r2SCAN+rVV10 predicts that P5ScTi4 [#15] has a magnetic moment per atom of 0.00 μB/atom.
r2SCAN+U predicts that CrNi2O6Os [#148] has a computed smallest valence-to-conduction band separation at the same k-point of 1.37 eV.
DFT (r2SCAN) gives MnRhGa2 [P4/mmm] a magnetic moment per atom of 0.70 μB/atom.
DFT (r2SCAN) predicts that BIr4 [#59] has a ΔEf of -0.05 eV per atom.
r2SCAN+rVV10 predicts that AsSr2 [#166] (remark: the magnetic order is undecided) has a magnetic moment per atom of 0.27 μB/atom.
DFT (r2SCAN) gives CaFeSi [#187] a cell volume per atom of 21.2 A^3/atom.
DFT (r2SCAN) predicts that N2TiY2 [#129] has a ΔEf of -1.55 eV per atom.
DFT (r2SCAN) predicts that the BeNi2Si(010) surface [#4] (NM calculation) has a specific surface energy of 2.06 J/m2.
DFT (r2SCAN) predicts that the L12 Co3Pt(221) surface has a work function of 4.76 eV.
DFT (r2SCAN) predicts that the Cr2Mn6Ti3Zr(01-13) surface [#156] has a specific surface energy of 2.12 J/m2.
DFT (r2SCAN) gives AlMn4Ti4 [#148] (remark: the magnetic order is undecided) a highest magnetic moment on any atom of 2.86 μB, a saturation magnetization of 0.51 T, a magnitude of the spin polarization at the Fermi level of 30 % and a FM stabilisation energy against the most favourable competing order of 57 meV per magnetic atom.
r2SCAN+U predicts that Ba6Cs12MnMo11O48 [#1] (remark: the magnetic order is undecided) has a magnetic moment per atom of 0.01 μB/atom.
DFT (r2SCAN) predicts that Co5MgNi4Y2 [#8] has a bulk modulus of 133 GPa.
r2SCAN+rVV10 gives Ba3BiN [P63/mmc] a cell volume per atom of 33.6 A^3/atom.
r2SCAN+rVV10 predicts that Au4Bi2S [#139] has a ΔEf of 0.14 eV per atom.
DFT (r2SCAN) predicts that Pt2WO5 [P1] has a density of 10.08 g cm⁻³, a formation energy ΔEcp relative to the most competing phases of 111 meV/atom, a cohesive energy of the solid of 5.49 eV per atom and an electronic density of states at the Fermi level N(EF) of 0.26 per eV per atom.
hybrid DFT (HSE06) gives MnFe2IrO6 [Ibca] a ΔEf of -1.49 eV per atom.
r2SCAN+rVV10 predicts that AgBiCu [#143] has a computed band gap Eg of 0.00 eV.
PBEsol+DMFT at 600 K with a fixed double counting, paramagnetic gives FeB-type SiTi a gap in the paramagnetic DMFT spectral function of 0.0 eV, a m*/m_band (DMFT) of 1.20, a coefficient of the T-linear electronic heat capacity per formula unit in DMFT of 1.4 mJ/(mol K²), a largest equal-time local moment along one axis in DMFT of 1.64 μB and a largest long-time local moment (z component, paramagnetic DMFT) of 0.10 μB. As measured, it has a band gap of 0 eV (metallic, no gap).
r2SCAN+rVV10 predicts that AlP2Sc [#31] has a magnetic moment per atom of 0.00 μB/atom.
DFT (r2SCAN) predicts that HgMg6O8 [#225] has a ΔEf of -2.25 eV per atom.
DFT (r2SCAN) predicts that B4ScTa [#71] has a shear elastic modulus of 256.4 GPa and a modulus of elasticity of 579 GPa.
DFT (r2SCAN) predicts that Co3In3Pd2RuSc3 [#44] has a shear elastic modulus of 62 GPa and a modulus of elasticity of 160 GPa.
DFT-PBEsol gives Al2FeRh [#123] a cell volume per atom of 12.3 A^3/atom.